{"formula": "YCuGa", "sg": "Pnma", "xc": "DFT-r2SCAN", "ΔHf [eV/atom]": -0.58}
{"formula": "Zr₅NbMn₆", "sg": "Immm", "xc": "DFT-r2SCAN", "ΔHf [eV/atom]": -0.02}